First-principles data

| compound | symmetry | case | theory | remark | result | lab value |
|---|---|---|---|---|---|---|
| corundum-type Ga2O3 | - | gap: G0W0, wavelength: 193, thickness: 500 | r2SCAN with independent particles and G0W0's gap | - | polarization anisotropy of the absorption onset 0.05 eV; linear absorption coefficient at a wavelength of 193 nm 12.61 per μm; theoretical maximum solar cell efficiency for a film 500 nm thick 0.0 %; independent-particle electronic dielectric constant 3.55; Abbe coefficient 57.8 | electronic permittivity = 3.69 (α, corundum) |
| CdZnTe2 | I-42d | - | HSE06 | - | calculated minimum direct energy gap 1.88 eV; calculated fundamental gap including spin–orbit effects 1.59 eV | - |
| Sn2Zr6O | No. 128 | - | PBEsol | - | calculated band gap 0.00 eV | - |
| CdI2-type HfS2 | - | temperature: 300, mass of: Hf, mass: 60.0 | Boltzmann equation in r2SCAN+D4, with Hf's mass set to 60 | - | Tr(κph)/3 at T = 300 K from the phonon Boltzmann equation at the r2SCAN level, with one atomic species assigned a different mass 17.02 W/(m·K); lattice thermal conductivity along the most conductive direction at 300 K (BTE, r2SCAN, atomic mass of one element changed) 24.24 W/(m·K); lowest directional κL at 300 K (r2SCAN, phonon BTE, mass of one element altered) 2.57 W/(m·K); κL,max/κL,min at 300 K (r²SCAN, BTE, mass of one element modified) 9.45; direction-averaged κL at 300 K without isotope scattering (r2SCAN phonon BTE, modified atomic mass for one element) 17.10 W/(m·K); mean phonon Γ/ω at 300 K (r2SCAN BTE, atomic mass of one species altered) 1.90 % | - |
| Sn3S4 | No. 12 | - | r2SCAN+rVV10 | - | average volume per atom 24.2 Å³ per atom | - |
| Ta2NiZn2O8 | No. 15 | temperature: 300, mass of: Zn, mass: 24.3 | Boltzmann equation in r2SCAN+U, with Zn's mass set to 24.3 | without scattering by spins | r2SCAN+U Boltzmann-transport lattice thermal conductivity κ_lat at 300 K, averaged over x, y and z, with the mass of one element artificially changed 5.14 W/(m·K); lattice thermal conductivity along the most conductive direction at 300 K from the Boltzmann transport equation (r2SCAN+U, atomic mass of one element changed) 6.55 W/(m·K); minimum over directions of the lattice thermal conductivity κl at 300 K from r2SCAN+U Boltzmann transport with mass substitution on one element 4.28 W/(m·K); max/min anisotropy of κ_lat at 300 K from the r2SCAN+U phonon BTE with mass substitution on one element 1.53; average isotopically pure lattice thermal conductivity at 300 K (BTE, r2SCAN+U, atomic mass of one element modified) 5.15 W/(m·K); a-axis lattice thermal conductivity at 300 K (BTE, r2SCAN+U, atomic mass of one element modified) 4.28 W/(m·K) | - |
| Mg3Ni2O4(O2) | C2/m | - | r2SCAN | - | heat of formation -1.94 eV/atom | - |
| W2Si | No. 162 | - | r2SCAN | - | average volume per atom 17.7 Å³ per atom | - |